Computed values

sulvanite Cu3NbSe4 in P-43m / DFT-r2SCAN / static dielectric constant: 7.2
BiPaO4 in No. 59 / DFT-r2SCAN / static dielectric constant: 47.8